DFT results

ligand redistribution Si(CH3)4(g) + GeH4(g) → SiH(CH3)3(g) + GeH3CH3(g) by transition-state theory with Eckart tunneling on ωB97M-V//ωB97X-D3(BJ) (remark: not checked against measurements) → log10 of the bimolecular rate constant in cm³/(molecule·s) at 100 °C (high-pressure limit) -60.7, log10 of the bimolecular rate constant in cm³/(molecule·s) at 200 °C (high-pressure limit) -50.6, log10 of the bimolecular rate constant in cm³/(molecule·s) at 300 °C (high-pressure limit) -44.0, log10 of the bimolecular rate constant in cm³/(molecule·s) at 400 °C (high-pressure limit) -39.3
the reaction HCHO* → HCO* + H* on Ru(0001) precovered with 1.9 chd per nm², 1.59 nm² cell, chd: 1,3-cyclohexadiene by harmonic transition-state theory on rev-vdW-DF2 (remark: this method missed its lab check on clean surfaces' barriers; an adsorbed state may be short-lived) → lg(k_rev/s⁻¹) at 300 °C, site-normalised, unit coverages 8.4
O interstitial near the Si(001) interface with HfO2, 6.5 Å into the amorphous HfO2 from interface 1, the upper (001) face of Si against HfO2, bonded to 3 Hf + 1 O at charge 0, bonded to 3 Hf at charge -2 by HSE06 (remark: one site in one model; shallow levels aren't counted; includes a wider rearrangement of the stack; its depth differs with its charge) → most stable charge state over the full Si bandgap -2 e
TiC [Fm-3m], vacancy-mediated Y diffusion, on Ti's site, paired with a vacancy of Ti, rich limits set by the pure elements or spontaneous vacancies, ignoring other compounds by PBEsol on r2SCAN geometries (remark: the same calculation in r2SCAN missed its lab check; an upper bound; a lower path may be missing; diffusion in real samples may be far faster) → diffusion activation energy at the equilibrium vacancy concentration under Ti-rich conditions 9.24 eV, diffusion activation energy at the equilibrium vacancy concentration under C-rich conditions 8.57 eV
reaction Rh(Me-amd)(CO)2* → Rh(CO)2* + Me-amd* on Rh(111) precovered with 23.5 B per nm², 1.57 nm² cell, Me-amd: N,N'-dimethylacetamidinate by harmonic transition-state theory on optB88-vdW//rev-vdW-DF2 (remark: the same calculation in rev-vdW-DF2 missed its lab check on clean surfaces' barriers; the layer has a lower arrangement that the search missed; the surface itself rearranges; the search may have missed a lower arrangement of the layer; DFT didn't follow the whole path; may be too fast, as any rise to the separated fragments isn't counted) → log10 of the probability of reaction per surface impingement from the gas at 300 °C 0.0
single Sr atom on unsupported graphene with a six-carbon hole (one ring) functionalized with F, one per rim atom on all 6 rim atoms by r2SCAN+rVV10 (remark: not checked against measurements; a trap on the path costs more to leave; leaving the opening costs more) → activation energy for penetration of the sheet from the site where it lands 0.31 eV
Mo(110), with half a layer of O in threefold hollows (2×1), one impact of a neutral 25 eV Kr atom, incident along the normal, on a line that passes 0.97 Å from Mo 0.1 Å below the top and 1.70 Å from Mo at the top, slab at 0 K by r2SCAN molecular dynamics (remark: not checked against measurements; one trajectory, not a mean) → substrate broken-bond count (final state) 0.00
amorphous multicomponent oxide with In, Ga and Zn cations in a mole ratio of 1:3:6, Ga atom (bonded to 4 O; 3.09 Å from the defect) at interstitial H (charge +1; as a hydroxyl; nearest metals Zn at 2.3 Å, Ga at 2.5 Å, Ga at 2.6 Å, Zn at 2.7 Å and Ga at 3.1 Å) by r²SCAN (remark: such values missed their lab check; a learned potential made the glass) → quadrupole interaction constant C_Q of the ⁷¹Ga nucleus 15.9 MHz, η (EFG) 0.51
pre-reaction complex of the gas-phase ligand exchange PtCl2(CO)2 + In(CH3)3 → Pt(CH3)Cl(CO)2 + In(CH3)2Cl, singlet by ωB97X-D3(BJ) → entropy change from the isolated reactants at 298 K and 1 bar -178.2 J/(mol K), Hirshfeld charge of the first reactant fragment 0.25 e
prereaction complex for gas-phase formation of Nb(CH3O)(CH3)3Cl and HCl from Nb(CH3)3Cl2 and CH3OH by protonolysis, singlet by PBE0-D3(BJ)//ωB97X-D3(BJ) (remark: not checked against measurements) → ΔH(298 K) relative to separated reactants -21.2 kJ mol⁻¹
lone Co ad-atom on Zr(0001) by transition-state theory on r2SCAN+rVV10 with PBEsol's prefactor (remark: this method missed its lab check on barriers; the adatom is metastable, as it's lower once it enters or rearranges the surface; functionals disagree on its spin; the slab's magnetism may be an artefact) → hop frequency per pathway in the easiest direction at 25 °C 8.6e+09 s⁻¹, hop frequency per pathway in the easiest direction at 100 °C 2.9e+10 s⁻¹, hop frequency per pathway in the easiest direction at 250 °C 1.2e+11 s⁻¹
F dopant at the O site of amorphous Ga-Zn-O with cation ratio Ga:Zn = 1:2, at an O site originally bonded to Ga at 1.83 Å, Ga at 1.85 Å, Zn at 1.99 Å, Fermi level at the conduction band minimum, against ½F2 and ½O2 by DD-PBE0 (remark: a learned potential made the glass; not checked against measurements; one site in one model; includes a lasting rearrangement of the glass) → formation energy of the defect in the +1 charge state 0.36 eV